DFT results

r2SCAN run on YPt3P (I4mm) finished: shear modulus = 66.2 GPa, Young's modulus = 177 GPa, Poisson ratio = 0.34, density = 13.5 g/cm³, hydrostatic bulk modulus = 184 GPa, universal anisotropy index = 0.35
r2SCAN+rVV10 run on K4NaPa3S8 (R-3m, no. 166) finished: states at Fermi level with spin-orbit coupling = 0.67 per eV per atom
r2SCAN run on Ra2ScNbO6 (Fm-3m) finished: electron effective mass = 0.76 m_e
r2SCAN run on Ir2Zn2B (Cmcm, no. 63) finished: resistivity times mean free path along worst axis = 84.4 ×10⁻¹⁶ Ω m²
r2SCAN+rVV10 run on ordered Tl3Te1.5S0.5 (C2/m, no. 12) finished: states at the Fermi level = 0.030 per eV per atom
r2SCAN+U run on ZnMn2(PO4)2 (C2/c, no. 15) finished: formation energy = -2.3 eV/atom
r2SCAN run on Mn2Fe5 (P-1, no. 2) finished: computed band gap = 0.0 eV
r2SCAN+rVV10 run on UTe4Cl6 (C2/m, no. 12) finished: sizes of spin moments (with spin-orbit coupling, U) = 1.56 μB, net spin moment (with spin-orbit coupling) = 1.86 μB per formula unit
r2SCAN run on HfPd8Al2 (Immm, no. 71) finished: states at the Fermi level per eV per atom of its element (Hf 5d) = 0.53, states at the Fermi level per eV per atom of its element (Pd 4d) = 0.18, states at the Fermi level per eV per atom of its element (Al 3p) = 0.35
r2SCAN run on FeCuZn (I4mm) finished: formation energy = 0.0 eV/atom
r2SCAN run on Ru2Sn13 (P-1) finished: states at the Fermi level = 0.39 per eV per atom
r2SCAN run on V6WMn2 (C2/m) finished: mean interband ε2 from 800 to 2500 nm = 47
r2SCAN run on SrMnIn4 (Cmcm, no. 63) finished: magnetisation = 0.28 T, spin polarisation at Fermi level = -28 %
r2SCAN run on CaLaPdSn2 (C2/m, no. 12) finished: reflectance (450 nm) = 47 %, reflectance (550 nm) = 48 %, reflectance (633 nm) = 47 %, reflectance (650 nm) = 47 %
r2SCAN run on ordered Hf2Sn0.5Si0.5 (P4/mcc, no. 124) finished: formation energy = -0.6 eV/atom
r2SCAN run on Y5Ru4Ga (P4/mmm, no. 123) finished: mean Bader basin volume (Y) = 14.8 Å³, mean Bader basin volume (Ru) = 25.5 Å³, mean Bader basin volume (Ga) = 26.2 Å³
r2SCAN run on PdPtAu2 (R3m, no. 160) finished: volume = 16 Å³/atom
r2SCAN+rVV10 run on Na2Si2Se5 (Cmcm, no. 63) finished: mean Bader basin volume (Na) = 11.0 Å³, mean Bader basin volume (Si) = 8.2 Å³, mean Bader basin volume (Se) = 39.6 Å³
r2SCAN run on Th3Pt (Cmcm, no. 63) finished: electrons per atom (filled shells, Th 6d) = 2.9, band centre from the Fermi level (filled shells, Th 6d) = -1.82 eV, electrons per atom (filled shells, Th 5f) = 0.5, band centre from the Fermi level (filled shells, Th 5f) = -1.38 eV, electrons per atom (filled shells, Pt 5d) = 8.7, band centre from the Fermi level (filled shells, Pt 5d) = -4.19 eV
r2SCAN run on Ti6VRh5 (Immm) finished: resistivity times mean free path along worst axis = 24.4 ×10⁻¹⁶ Ω m²
r2SCAN run on Pt4Cu3Si (I4/mmm, no. 139) finished: mean Bader charge (Pt) = -0.60 e, mean Bader charge (Cu) = 0.39 e, mean Bader charge (Si) = 1.22 e
r2SCAN+U run on Li2Co3MnO8 (C2/m) finished: electron effective mass = 9.20 m_e
r2SCAN+rVV10 run on Ba12Sb5P2 (C2/m, no. 12) finished: electrons outside the atoms per formula unit = 0.21
r2SCAN+rVV10 run on Cd3GeBr8 (R-3m) finished: mean Bader charge (Cd) = 1.08 e, mean Bader charge (Ge) = 1.00 e, mean Bader charge (Br) = -0.53 e